Computed values

Task: estimate the r2SCAN on r2SCAN+rVV10 geometries result for a t-Hf0.5Zr0.5O2 (101) slab in vacuum (P42/nmc, 6 cation layers) (indexed on a 3.6 × 3.6 × 5.2 Å cell, Hf and Zr in alternate planes, with 2 H2O taken up on each face, doped with 2 La for Hf and 1 O vacancy per 45 Å² cell, dopants in the second cation layer at the face with the higher vacuum level before doping) (remark: the same calculation in r2SCAN+rVV10 missed its lab check; the doped film is only metastable with the dopants in the middle).
Answer: segregation energy, E(La at site) − E(La at slab centre) -0.094 eV per La